compound & case & theory & remark & result \\
\hline
near-interface Ga vacancy in an a-SiO$_2$/a-InGaZnO$_4$ stack & 2.6 angstroms inside the InGaZnO$_4$ (amorphous) from interface 1 & r²SCAN & one site in one model; one charge is only metastable; the glass itself may hold the carrier; the defect moves or rebonds away from this site; includes a wider rearrangement of the stack; an unsure charge correction; the same calculation in HSE06 missed its lab check & transition level above valence band of amorphous InGaZnO4 (+3/+2) -0.11 eV \\
near-interfacial V_O defect with one Se atom added, a-Al$_2$O$_3$ on a-InGaZnO$_4$ & 0.2 angstroms inside the InGaZnO$_4$ (amorphous) from interface 1 & HISS & one site in one model; the glass itself may hold the carrier; the passivant doesn't stay bonded at the defect; includes a wider rearrangement of the stack; its depth differs with its charge; the same calculation in HSE06 missed its lab check & transition level above valence band of amorphous InGaZnO4 (+4/+2) 2.79 eV \\